compound; system; method; remark; result
O2 substituting for Se in freestanding monolayer 2H-WSe2; -; r²SCAN+rVV10+SOC; such values missed their lab check; "transition level above valence band (0/-1) 1.68 eV; transition level below conduction band (0/-1) -0.27 eV; transition level relative to the vacuum level (0/-1) -3.40 eV"
InGaZnO4 in a low-density amorphous state at 5.53 g/cm³; "O atom (bonded to 1 In, 1 Ga and 1 Zn; 2.89 Å from the defect) at interstitial H (charge -1; as H on metal; nearest metals Zn at 1.7 Å, In at 1.9 Å, Ga at 3.1 Å, Ga at 3.4 Å and Zn at 3.4 Å)"; HSE06 on r²SCAN geometries; "such values missed their lab check; a learned potential made the glass; usually not the lowest form at this charge"; quadrupole coupling C_Q of ¹⁷O 5.35 MHz
Si_Ni at the Σ5(310)[001] STGB in NiAl (CsCl structure); 1.29 solutes per nm² of boundary; r²SCAN + Landauer transport; "this method missed its lab check on pure metals' clean boundaries; may not be converged"; "specific resistance added to the clean boundary's 0.121 fΩ m²; specific resistance 0.696 fΩ m²; mean electron reflection probability 41.0 %; Landauer conductance per area 0.5899 ×10¹⁵ S/m²"
F/NH-terminated amorphous Si3N4 (4.3 F nm⁻², 4.3 NH nm⁻²); "reaction Ru(tmm)(CO)3 → RuC7H6O3* (in which the surface's Si-N bond parts; Ru(tmm)(CO)3 = tricarbonyl(trimethylenemethane)ruthenium), surface cell area 1.16 nm², p = 10 Pa"; transition-state theory on rev-vdW-DF2//r²SCAN+rVV10; "this method missed its lab check on sticking probabilities; its edge-sharing tetrahedra may be unusually reactive; one patch of a glass that a learned potential made; the product can fall back, so it assumes a further step that takes 1 s; the slab has a lower form; with estimated vibrations"; "log10 of the net rate per site in s⁻¹, ignoring competing reactions (150 °C) -16.9; log10 of the net rate per site in s⁻¹, ignoring competing reactions (250 °C) -14.3; log10 of the net rate per site in s⁻¹, ignoring competing reactions (350 °C) -14.0; log10 of the net rate per site in s⁻¹, ignoring competing reactions (450 °C) -13.9"